Computed values

| Compound | Case | Functional | Remark | Energy of the C interstitial relative to the lowest-energy C configuration there [eV] |
|---|---|---|---|---|
| C diffusion along the coincidence interface between Mo (110) and the (0001) face of β-Si3N4 | 15:2 heterointerface supercell, azimuthal angle 19.5°, misfit strain of 3.6% and 1.5% accommodated in Si3N4 | RPBE | the same calculation in r2SCAN missed its lab check; an idealized interface; some host atoms leave their sites in the lowest form | 0.00 |